[r2SCAN meta-GGA] Ga7AlN6As2 (P3m1): density of states within about 0.4 eV of the Fermi energy = 0.089 states/eV per atom